Computed values

Task: estimate the RPBE result for a carbon dangling bond with three silicon back bonds near the interface between SiO$_{2}$ and the polar surfaces of 4H-SiC (0.8 Å into the 4H-SiC from interface 2, the C face, (000-1), of 4H-SiC against SiO2, total charge 0, reaction: C-F → bare C + F in a nearby bond) (remark: one path at one site in one model; not checked against measurements).
Answer: forward reaction barrier 4.37 eV